First-principles data

Sn on Ga's site next to a vacancy of As in zinc-blende GaAs (F-43m) (net spin 0 μB at charge 0 and 1 μB at charge -1) was studied in DD-r2SCAN (remark: the same atoms are lower as another defect; such barriers missed their lab check, and real ones can be far lower), where its classical barrier to electron trapping by the defect in charge state 0, from configuration-coordinate curves equals 0.02 eV and its Marcus barrier for conduction-band electron capture by the 0 charge state equals 0.01 eV.
Substitutional tellurium on the oxygen site (TeO) in bixbyite In2O3 (total magnetic moment 0 μB for q = +6 and 1 μB for q = +5, metastable configuration at q = +6) was studied in r2SCAN (remark: it has rearranged away from the named sites; a lower state was found; one charge is never the lowest (negative U); an unsure charge correction; one vibration describes it poorly; from an extrapolated curve; such barriers missed their lab check, and real ones can be far lower), where its classical barrier to electron trapping by the defect in charge state +6, from configuration-coordinate curves equals 0.04 eV and its Marcus barrier for conduction-band electron capture by the +6 charge state equals 0.01 eV.